Simulation summary

transition state of the gas-phase protolysis Cu(dmap)2 + CH3OH → Cu(CH3O)(dmap) + Hdmap, doublet path; Hdmap: 1-dimethylamino-2-propanol, dmap: 1-dimethylamino-2-propoxide
functional: ωB97X-D3(BJ)
distance between the H and O atoms of the bond being made: 1.11 angstrom
MBO of the forming H–O bond: 0.64